Simulation summary

HSE06 predicts that CsTaOBr₄ [C2] has a calculated E$_{gap}$ of 3.4 eV. PBEsol gives magnesium lanthanum palladium germanide (MgLaPd$_2$Ge) [I$\bar{4}$m2] a calculated E$_{gap}$ of 0.0 eV. r2SCAN+rVV10 predicts that intermetallic ZrIr$_2$Cu [P4/mmm] has a calculated E$_{gap}$ of 0.0 eV. HSE06 predicts that nickel tungsten boride (NiW$_3$B$_4$) [Cm] has a calculated E$_{gap}$ of 0.0 eV. HISS+SOC predicts that ordered BaSe$_{0.25}$Te$_{0.75}$ [Pmmm] (at 4.5 GPa) has a calculated E$_{gap}$ of 2.1 eV. GW (G0W0@HSE06) gives indium gallium aluminum antimonide (InGaAlSb$_3$) [Cc] a calculated E$_{gap}$ of 1.3 eV. HSE06 predicts that lithium silver iodide (Li$_4$AgI$_5$) [R3m] has a calculated E$_{gap}$ of 3.7 eV. HISS predicts that zirconium silicide (Zr$_2$Si) [I4/mcm] (on the lattice of Zr2Ge) has a calculated E$_{gap}$ of 0.0 eV. In the lab, unstrained Zr2Si (tetragonal, I4/mcm) shows a band gap of 0 eV (metallic, no gap). r2SCAN50 gives AlSiCN [P3m1] (-1.2% biaxial strain in the (0001) plane) a calculated E$_{gap}$ of 6.9 eV. r2SCAN-L predicts that hafnium titanium aluminum carbide (HfTi$_2$AlC$_4$) [Pmmm] (on the lattice of HfZr2AlC4) has a calculated E$_{gap}$ of 0.0 eV. HSEsol predicts that indium aluminum nitride (InAl$_2$N$_3$) [Imm2] (-0.5% biaxial strain in the (010) plane) has a calculated E$_{gap}$ of 2.9 eV. MS-B86bl gives cesium sodium telluride (CsNaTe) [P$\bar{6}$m2] a calculated E$_{gap}$ of 2.3 eV. HSE06 gives cesium yttrium sulfide (CsYS$_2$) [R$\bar{3}$m] a calculated E$_{gap}$ of 3.1 eV. MN12-SX predicts that In$_2$Ge$_2$S$_7$ [Fd$\bar{3}$m] has a calculated E$_{gap}$ of 0.0 eV. HSE06 gives intermetallic SrAg$_5$ [F$\bar{4}$3m] (at 0.5 GPa) a calculated E$_{gap}$ of 0.0 eV. r2SCAN+rVV10 predicts that intermetallic HfPtPdAu [I$\bar{4}$m2] (on the lattice of HfPtPdCu) has a calculated E$_{gap}$ of 0.0 eV. AM05 gives CsBrF$_6$ [R$\bar{3}$m] (+2.25% biaxial strain in the (11-20) plane, other dimensions held) a calculated E$_{gap}$ of 4.1 eV. r2SCAN predicts that zirconium osmium germanide (ZrOsGe) [P$\bar{6}$2m] has a calculated E$_{gap}$ of 0.0 eV. HSE06+D3 gives Mg3CdAt8 [I-42m] a calculated E$_{gap}$ of 2.7 eV. HSE06 predicts that calcium magnesium antimonide (CaMg$_2$Sb$_2$) [P$\bar{3}$m1] (+1.5% uniaxial strain along [11-20], other dimensions held) has a calculated E$_{gap}$ of 1.2 eV. DD-r2SCANH predicts that GaPOS$_3$ [P1] (+2.4% uniaxial strain along [001]) has a calculated E$_{gap}$ of 5.0 eV. HSE06 predicts that aluminum niobium oxide (AlNbO$_4$) [P2/c] has a calculated E$_{gap}$ of 4.7 eV. HSEsol gives titanium sulfide (TiS$_2$) [R$\bar{3}$m] (on the lattice of HfS2) a calculated E$_{gap}$ of 1.0 eV. Experiment gives unstrained TiS2 (CdI2 type, P-3m1) a band gap of 0.3 eV (single crystal). r2SCAN0 gives chalcopyrite MgSiN$_2$ (at 10 GPa) a calculated E$_{gap}$ of 5.9 eV. Experiment gives MgSiN2 (Pna21) at ambient pressure a band gap of 5.6 eV (X-ray emission and absorption).